Calculations on tetragonal Cs2RbTaO8 [I-42m] with HSE06@PBE yield a calculated band gap of 5.9 eV. Calculations on SnSb7 [R3m] (+0.5% uniaxial strain along [11-20]) with DFT (LDA) yield an average DOS within approximately ±0.2 eV of the Fermi level of 0.327 states/eV per atom, an elastic strain energy of 0.118 meV/atom and a stress along the uniaxial loading direction (positive for tension) of 0.288 GPa. Calculations on WReS3Se [P3m1] with PBE+D3(BJ) yield a ΔEf of -0.6 eV per atom. Calculations on orthorhombic FeNi7 [Cmmm] with PET-OMat-S (machine-learned potential) yield a bulk modulus K of 183 GPa. Calculations on Hf3Sn2Se6Te4 [P3m1] with PBE+D3(BJ) yield a density ρ of 7.217 g cm⁻³, an average nearest-neighbor distance of 2.764 Å, a lattice parameter a of 3.830 Å, a lattice parameter c of 31.83 Å and a mean bond length between the Sn site and its 6 nearest neighbours of 2.859 Å. Calculations on tetragonal SnPb4Ge5 [I-4] with DFT (r2SCAN) yield an average DOS within approximately ±0.2 eV of the Fermi level of 0.094 states/eV per atom. With DFT (r2SCAN), we obtain for rhombohedral CoPtCu4 [R-3m] (remark: doubtful: it includes the strain energy of another functional's geometry) a ΔEf of 0.4 eV per atom. Calculations on otavite (CdCO3) with DFT-PBEsol yield a hole effective mass (harmonic mean over directions) of 1.727 m0. Calculations on monoclinic Th2N2BrCl [P21/m] (biaxial ε∥ = +1.5%, (001) plane) with DFT (r2SCAN) yield an atomic volume of 21 Å³/atom. With DFT (r2SCAN), we obtain for trigonal InBN2 [P3m1] a density ρ of 6.039 g cm⁻³, an average nearest-neighbor distance of 1.705 Å, a lattice parameter a of 3.068 Å, a lattice parameter c of 5.181 Å and a mean bond length between the In site and its 4 nearest neighbours of 2.080 Å. With DFT-PBEsol, we obtain for Ca2TiNbO6 [P4/mmm] a lowest zone-center optical phonon frequency (negative if imaginary) of -62.58 1/cm. With PET-OMat-S (machine-learned potential), we obtain for tetragonal Cd3Mg3P4 [P-42m] a ΔEf of -0.2 eV per atom.